Calculated properties

| Compound | System | Theory | Voronoi spin population of the atom [electrons] |
|---|---|---|---|
| diamond cubic Si | Pt-C pair (Pt_Si–C_i), charge -1, spin 1/2, about Cs symmetry, nucleus: C with 3 Si at 1.81 to 1.87 Å, part of the defect and with the most spin | r2SCAN on HSE06 geometries | 0.581 |